First-principles data

UHf$_3$C$_4$ (Pm-3m, no. 221)
functional: r²SCAN
formation energy: -0.82 eV per atom